First-principles data

V2ReCuAs2 (Imma)
functional: DFT (PBEsol)
remark: doubtful: the cell and its end members may not have kept one structure
energy of mixing from VCuAs and VReAs in the P4/nmm structure: -49.03 meV/atom

vanadium rhenium copper arsenide (V4ReCu3As4) (I4mm)
functional: PET-MAD-S 1.6 (machine-learned potential)
remark: doubtful: the cell and its end members may not have kept one structure
energy of mixing from VCuAs and VReAs in the P4/nmm structure: -18.28 meV/atom